methylated a-SiO2 (SiOCH model) with 2.8 Si-CH3 and 1.4 OH per nm², reaction O-[C3H9Si]* + Ru(acac)2(CO)2 → O-Ru(acac)(CO)2* + [C3H9Si]acac (Ru(acac)2(CO)2 = bis(acetylacetonato)dicarbonylruthenium) at a full inhibitor layer of (dimethylamino)trimethylsilane (bound by SiMe3(NMe2) + H* → SiC3H9* + C2H7N; 0.7 per nm²), cell footprint 1.45 nm², gas pressure set to 10 Pa by transition-state theory on r2SCAN+rVV10 (remark: not checked against measurements; one patch of a glass that a learned potential made; the slab may have a lower form; with estimated vibrations) => log10 of the pre-exponential factor for the reaction from the adsorbed state in s⁻¹ at 250 °C 11.7, log10 of the rate constant from the adsorbed state in s⁻¹ at 250 °C -20.3
W(110) surface covered by half a monolayer of oxygen on triply coordinated sites in a (2×1) pattern, reaction H2 → H* + H* (on the surface's metal atoms), cell footprint 1.13 nm², gas pressure set to 10 Pa by transition-state theory on r2SCAN+rVV10 (remark: this method missed its lab check on barriers) => log10 of the pre-exponential factor for the reaction from the adsorbed state in s⁻¹ at 250 °C 10.4, log10 of the rate constant from the adsorbed state in s⁻¹ at 250 °C 9.8